DFT results

| Formula | Space group | Case | Functional | Remark | Result |
|---|---|---|---|---|---|
| alpha-Al2O3 | R-3c | Cl on O's site next to Ge on Al's site, in its lowest form at each charge | r²SCAN | not checked against measurements | P$_{min}$ (q = 0), lowest principal value of the elastic dipole tensor P$_{ij}$ (P > 0 for expansion) 25.9 eV; second-largest principal component of the elastic dipole tensor for charge state 0 (positive if the defect expands the lattice) 36.8 eV; largest eigenvalue of the defect force-dipole tensor at charge 0 (positive when the defect expands the lattice) 43.8 eV |
| monoclinic HfO$_{2}$ | - | vacancy–strontium defect pair (V$_{O}$–Sr$_{Hf}$), in its lowest form at each charge | r²SCAN | the supercell may bias an open shell's anisotropy; not checked against measurements | lowest diagonal component of the elastic dipole tensor in its principal axes, for charge state -1 and a Fermi level at the valence band edge (positive if it swells the crystal) 5.7 eV; intermediate principal value of the elastic dipole tensor (positive = expansive) for charge state -1, Fermi level at the VBM 11.1 eV; highest elastic dipole principal value for the defect with charge -1, Fermi level at the top of the valence band (expansion positive) 18.3 eV |